At the rev-vdW-DF2 level, the reaction MoOBr3* → MoBr3* + O* on Si-terminated hexagonal MoSi2(10-11) (remark: further bonds break past the saddle) shows a Mo–O distance in the transition state, breaking bond of 2.93 angstrom, a modulus of the imaginary harmonic frequency of the transition structure on a rigid slab of 15 cm^-1, a Q_ads^TS (Bader, net) of -2.01 e and an E_ZPE(TS) − E_ZPE(IS) of -0.01 eV.